First-principles data

[r²SCAN] zinc-blende GaAs [F-43m, no. 216], Mo_Ga defect, charge +1, 2 unpaired electrons: nearest-neighbor Mo–As distance (4 As atoms) = 2.47 Å, force constant k of the Mo–As stretch (4 nearest As atoms) = 8.6 eV/Å²